Calculated properties

thermal ALD of molybdenum films on Mo(110) by sequential exposures to Mo(N(CH3)2)4 and H2O, doses: 10 Pa for 2 s then 100 Pa for 10 s, with 5 s purges by a mean-field microkinetic model on rev-vdW-DF2 (worse than guessing on published processes) (remark: this model missed its lab check; the model has no sink for the precursor's carbon, so any that stays limits growth; saturation is unsure, as dense layers rebuild the surface; no growth of Mo, with solid C favoured; that may be false, as this functional puts deposition too far uphill; not yet steady) -> net growth per cycle (GPC) of Mo at 100 °C 0.00 atoms/nm²